Calculated properties

r2SCAN run on orthorhombic ordered Ta0.25Nb0.75W (Pmmm, orthorhombic), W-site Mo (next to 8 Nb), 12.5% Mo-doped finished: lattice parameter along the a axis = 3.227 angstrom, length of lattice vector b = 4.553 angstrom, length of lattice vector c = 9.144 angstrom, average distance from the dopant site to its 8 nearest neighbors = 2.794 angstrom, ΔV/V (per-atom volumes) = -0.022 %
PBEsol run on orthorhombic strontium zirconium selenide (Pnma, orthorhombic), (010) facet, thickness t = 5.9 Å finished: EA = 4.34 eV
r2SCAN run on Sc2Rh4ZnSn (R-3m), In substituting for Zn, 1 in 4 finished: energy of substitution = -0.03 eV
vdW-DF2 run on tetragonal TaNbCu3Al3 (P4mm, tetragonal), neutral antisite Al on the Nb sublattice, 32-atom supercell, referenced to the pure elements finished: defect formation energy = -0.42 eV